Simulation summary

Si: silicon with 1 C, 1 P and 1 H added, and 1 Si removed, in charge state +2, structure 925d74; PBEsol; ΔE vs. initial structure: 0.11 eV